Simulation summary

When rhombohedral V<sub>2</sub>Te<sub>3</sub> (space group R-3) is calculated with MACE-MPA-0 (machine-learned potential), the E<sub>form</sub> is -0.33 eV/atom.
We ran PBE on orthorhombic ordered PbZr<sub>0.5</sub>Hf<sub>0.5</sub>O<sub>3</sub> (space group Pmm2) and found that its mean atomic volume is 14.7 A^3/atom.
When monoclinic VCl<sub>2</sub> (vanadium dichloride) (space group C2/m) (-1% (001) biaxial strain) is calculated with PBE+D3(BJ), the highest spin magnetic moment among all atomic sites is 2.455 Bohr magnetons, the ΔE vs. the undeformed cell is 1.187 meV per atom and the avg. in-plane stress (+ = tension) is -0.797 GPa.
When a freestanding sheet of YTeI is calculated with HSE06 (remark: doubtful), the valence band maximum below the vacuum level is 6.68 eV.
We ran MACE-MPA-0 (machine-learned potential) on Sr2TiRuO6 (space group P4/mbm) and found that its speed of sound (shear waves, polycrystal) is 3.432 km/s and its Debye temperature from elastic constants is 494.1 K.
When CdO (space group P4/nmm) is calculated with rVV10 (remark: doubtful), the electronic DOS in a window of about ±0.2 eV centered on the Fermi energy is 0.148 states/eV per atom.
When glaserite K<sub>1.5</sub>Na<sub>0.5</sub>SO<sub>4</sub> (-1.2% (10-10) biaxial strain) is calculated with rSCAN, the CBM effective mass is 0.51 mₑ.
We ran vdW-DF2 on hexagonal SiO<sub>2</sub> (silicon dioxide) (space group P6<sub>2</sub>22) (uniaxial strain ε = +1% along [0001]) and found that its ΔE vs. the undeformed cell is 0.220 meV per atom and its uniaxial stress (+ tensile, − compressive) is 0.851 GPa.